DFT results

1. ScMoO2 (R-3m), (11-20) surface, 7.6 Å film: vdW-DF-cx (remark: doubtful: it includes the strain energy of another functional's geometry) specific surface energy 0.80 J/m^2
2. Ni2HfTe3 (0 0 1) surface (No. 12), 21.3 Å film: r2SCAN specific surface energy 0.41 J/m^2
3. Pd2Sc2Ge (1 0 0) surface (No. 15), 8.5 Å film: r2SCAN+D3(BJ)+SOC (remark: doubtful: it includes the strain energy of another functional's geometry) specific surface energy 1.87 J/m^2
4. IrBaAs2 (0 0 1) surface (No. 63), 6.8 Å film: r2SCAN specific surface energy 0.75 J/m^2